Calculated properties

CuIr₃Ti₂Si₄ in P-4m2, tetragonal, on the lattice of Zr2Ir3CuSi4
functional: HSEsol
calculated bandgap: 0.00 eV

TiHfYKO₆ in F-43m, cubic, on the lattice of KLaHfTiO6
functional: TASK
remark: doubtful
directionally averaged hole effective mass (harmonic mean): 1.279 m_e

CuMoSe3Te in Pm
functional: HSE
calculated bandgap: 0.00 eV

NiLa₂Sb in Pnma, orthorhombic, -1% uniaxial strain along [001]
functional: r²SCAN
density of states within about 0.4 eV of the Fermi energy: 0.727 states/eV per atom
strain energy per atom: 0.373 meV atom⁻¹
uniaxial tensile stress (negative in compression): -0.494 GPa